crystal	case	theory	remark	result
gaseous Fe(CO)3(NMe3)	name: tricarbonyl(trimethylamine)iron	G0W0@ωB97X-D3(BJ)//ωB97X-D3(BJ)	not checked against measurements	negative of the energy of occupied level 25 relative to vacuum, counted from the highest, degenerate levels grouped 33.7 eV
gaseous Rh(acac)(C2H4)	name: (acetylacetonato)(ethylene)rhodium	G0W0@ωB97X-D3(BJ)//ωB97X-D3(BJ)	not checked against measurements	negative of the energy of occupied level 25 relative to vacuum, counted from the highest, degenerate levels grouped 23.9 eV; negative of the energy of occupied level 26 relative to vacuum, counted from the highest, degenerate levels grouped 24.6 eV; negative of the energy of occupied level 27 relative to vacuum, counted from the highest, degenerate levels grouped 31.4 eV
gaseous Nb(NtBu)(NEt2)	name: (tert-butylimido)(diethylamido)niobium	G0W0@ωB97X-D3(BJ)//ωB97X-D3(BJ)	not checked against measurements; a ground state's spin is unsure	negative of the energy of occupied level 25 relative to vacuum, counted from the highest, degenerate levels grouped 24.2 eV; negative of the energy of occupied level 26 relative to vacuum, counted from the highest, degenerate levels grouped 26.0 eV; negative of the energy of occupied level 27 relative to vacuum, counted from the highest, degenerate levels grouped 27.0 eV; negative of the energy of occupied level 28 relative to vacuum, counted from the highest, degenerate levels grouped 38.6 eV
gaseous TiCl3(hfac)	name: trichloro(hexafluoroacetylacetonato)titanium	G0W0@ωB97X-D3(BJ)//ωB97X-D3(BJ)	not checked against measurements	negative of the energy of occupied level 25 relative to vacuum, counted from the highest, degenerate levels grouped 24.6 eV; negative of the energy of occupied level 26 relative to vacuum, counted from the highest, degenerate levels grouped 24.9 eV; negative of the energy of occupied level 27 relative to vacuum, counted from the highest, degenerate levels grouped 25.4 eV; negative of the energy of occupied level 28 relative to vacuum, counted from the highest, degenerate levels grouped 26.6 eV; negative of the energy of occupied level 29 relative to vacuum, counted from the highest, degenerate levels grouped 33.8 eV; negative of the energy of occupied level 30 relative to vacuum, counted from the highest, degenerate levels grouped 38.9 eV